First-principles data

With harmonic transition-state theory on r2SCAN+rVV10//rev-vdW-DF2, we obtain for the reaction CH3CH2CHC* → CH3CHCHC* + H* on Ni(111) (remark: the same calculation in rev-vdW-DF2 missed its lab check on barriers) a log10 k_f(200 °C) in s⁻¹ of 5.3, a log10 k_f(300 °C) in s⁻¹ of 6.7, a log10 k_f(400 °C) in s⁻¹ of 7.6 and a common logarithm of the rate constant of the back reaction in s⁻¹ per site, at 300 °C and unit coverages of 7.5.
With LDA, we obtain for the perovskite modification of BaTiO3 ((001) film at +2% biaxial strain, space group Amm2, pseudocubic axes a ≤ b, single domain at 0 K and fixed strain) (remark: the same calculation in r2SCAN+rVV10 missed its lab check; the cell is polar, so this may be a frozen ferroelectric's response) a mean zero-frequency dielectric permittivity ε(0) of 59.2, a static out-of-plane permittivity of 108, a static dielectric constant ε_0 in the a direction of 35.0, a static dielectric constant along b of 35.0 and a static dielectric tensor component ε_cc of 108.
Calculations on the band of the rock of NH2 bonded to Si (4 modes per cell) on Si(100)-2×1 saturated with one NH2 and one H per dimer (NH2 groups aligned on one side of the row) (in-plane cell area of 1.2 nm²) with GGA-PBEsol yield an intensity-weighted harmonic frequency ΣI_iω_i/ΣI_i of 837 cm⁻¹.
Calculations on a B atom (in BCl2; bonded to 2 Cl, and to Ge of the surface) of reacted BCl3 (split into BCl2 (on Ge) and Cl (on Ge)) on unpassivated germanium (100) in the p(2×2) tilted-dimer structure (at a coverage of 0.78/nm²) with r2SCAN ΔSCF on r2SCAN+rVV10 geometries (remark: its lab check passed, but had no case like this; other products may be lower; less sure, as electrons probably drifted into a level that the hole pulls down) yield a binding energy E_b of the boron 1s level with respect to the vacuum level of the surface without adsorbates (calibrated to one measured line) of 195.91 eV.